{"compound": "titanium monosulfide", "space_group": "Pm3̄m, No. 221", "method": "PBE", "formation energy per atom [eV per atom]": -1.11, "observed": "TiS (P63/mmc): formation enthalpy = -65 kcal/mol, or -1.41 eV/atom (298 K)"}
{"compound": "tr6-calcium digermanide", "method": "r2SCAN", "formation energy per atom [eV per atom]": -0.56}
{"compound": "In₂SrP₂", "space_group": "P6₃/mmc, No. 194", "method": "PBE", "total magnetic moment per atom [μB/atom]": 0.00}
{"compound": "Cu₃TlTe₂", "space_group": "C2/m, No. 12", "method": "HSE06", "calculated E_gap [eV]": 0.41}
{"compound": "barium manganese carbonate", "space_group": "R3̄, No. 148", "system": "start: r²SCAN", "method": "spin-polarised G0W0 from r²SCAN", "energy of the lowest unoccupied d state above the CBM (G0W0 from r2SCAN) [eV]": 0.00}
{"compound": "cubic HfCaF₆", "method": "PBE0", "calculated direct band gap [eV]": 10.28, "mass density [g cm⁻³]": 3.56, "E_compound − E_competing phases [meV per atom]": -39}
{"compound": "LiTlS2", "space_group": "Pna21", "method": "r2SCAN", "formation energy per atom [eV per atom]": -0.76}
{"compound": "Al₂Ta₃Ti₂C₃", "space_group": "R3̄m, No. 166", "method": "r2SCAN", "formation energy per atom [eV per atom]": -0.71}
{"compound": "NiLu", "space_group": "Pnma, No. 62", "method": "r2SCAN", "V/N [Å³/atom]": 18.4}
{"compound": "Sn₂Cs₂O₃", "space_group": "I2₁3, No. 199", "method": "r²SCAN+rVV10", "formation energy per atom [eV per atom]": -1.63}
{"compound": "Ta₃FeO₆", "space_group": "P6₃/mcm, No. 193", "method": "PBE", "formation energy per atom [eV per atom]": -2.09}
{"compound": "Cu₆NaO₈", "space_group": "Fm3̄m, No. 225", "method": "r2SCAN", "highest magnetic moment on any atom [μ_B]": 0.32, "magnetisation μ_0M [T]": 0.19, "absolute value of the spin polarization at E_F [%]": 68, "energy change from FM to the most stable non-FM ordering [meV per magnetic atom]": 5.3}